Calculated properties

Cu2PdTi [Pmmn]
functional: r²SCAN
heat of formation: -0.3 eV/atom

Ag2CuSbSe4 [I-42m]
functional: GGA-PBEsol
heat of formation: -0.1 eV/atom

Pd8SnGe [C2/m]
functional: rVV10
remark: doubtful: it includes the strain energy of another functional's geometry
heat of formation: -0.2 eV/atom

AlAs3Ga3Sb [R3m]
functional: r²SCAN
heat of formation: -0.4 eV/atom

Ge3Sn [Pmn2_1]
functional: r²SCAN
heat of formation: 0.1 eV/atom

Ge3Si2Sn [I-4m2]
functional: WC
heat of formation: 0.1 eV/atom

C4MoTi6Zr [R3m]
functional: SOGGA
heat of formation: -0.6 eV/atom

GaInTiZr [P4mm]
functional: SevenNet-l3i5 (machine-learned potential)
remark: doubtful: it relaxed to a cell whose proportions differ from the given one's by over 8%
heat of formation: -0.4 eV/atom

stannite Ag2SnTe4Zn
functional: PET-MAD-S 1.6 (machine-learned potential)
heat of formation: -0.3 eV/atom

AsBa2PY2 [Imma]
functional: GGA-PBEsol
heat of formation: -0.9 eV/atom

AsGa5NP3 [Imm2]
functional: r²SCAN
heat of formation: -0.4 eV/atom

AsBeHMg [P3m1]
functional: rSCAN
heat of formation: -0.3 eV/atom

Ga2Sb2S3Te3 [R-3m]
functional: TM
remark: doubtful: it includes the strain energy of another functional's geometry
heat of formation: -0.3 eV/atom

CaS3 [Aea2]
functional: r²SCAN+D3(BJ)
remark: doubtful: it includes the strain energy of another functional's geometry
heat of formation: -1.3 eV/atom

CaEuLa2Mg2 [I4/mmm]
functional: GGA-PBEsol
heat of formation: 0.0 eV/atom

Br2CsRb [R-3m]
functional: GGA-PBEsol
heat of formation: -1.9 eV/atom

I5In2Tl3 [C2/m]
functional: PET-MAD-S 1.6 (machine-learned potential)
heat of formation: -0.8 eV/atom

Pt6InAl [P4/mmm]
functional: HSE06
heat of formation: -0.7 eV/atom

MnPtRhSc [F-43m]
functional: MS2
heat of formation: -0.8 eV/atom

AgCu2 [Cmcm]
functional: r²SCAN
heat of formation: 0.1 eV/atom

VMnIrNi [Pmmm]
functional: r²SCAN+rVV10
remark: doubtful
heat of formation: -0.4 eV/atom

BrH2Lu [R-3m]
functional: rVV10
heat of formation: -1.2 eV/atom

Fr2KBiH2F4 [I4/mmm]
functional: r²SCAN
heat of formation: -1.9 eV/atom

Na2PSe4Tl [I-42m]
functional: LDA
heat of formation: -0.5 eV/atom

MgO3Si [Ibam]
functional: SevenNet-0 (machine-learned potential)
heat of formation: -2.8 eV/atom
experiment: MgO3Si (Pbca): formation enthalpy -1546 kJ/mol, or -3.2037 eV/atom (298 K)

AuBNb [P-62m]
functional: r²SCAN
heat of formation: 0.0 eV/atom

Br6GaGeRb [P312]
functional: SCAN+rVV10
heat of formation: -1.2 eV/atom

Au2CuIn4 [R-3m]
functional: GGA-PBEsol
heat of formation: -0.2 eV/atom

Co2NbSn [Fm-3m]
functional: RPA@PBEsol
remark: doubtful: it includes the strain energy of another functional's geometry
heat of formation: -0.2 eV/atom

ZnGa2SnN4 [Pmm2]
functional: GGA-PBEsol
heat of formation: -0.3 eV/atom

GeMgO3SZn2 [Pmm2]
functional: r²SCAN
heat of formation: -1.5 eV/atom

CsLi2NaS4Sn2 [Cm]
functional: GGA-PBEsol
heat of formation: -0.9 eV/atom